Calculated properties

* grain boundary diffusion of Ir along the Σ5 (310)[001] symmetric tilt grain boundary in fcc Rh: DFT (r2SCAN) (remark: this method missed its lab check) energy of the substitutional Ir above the most stable state of Ir there 0.00 eV, energy of the Ir interstitial or interstitialcy above the most stable state of Ir there 1.12 eV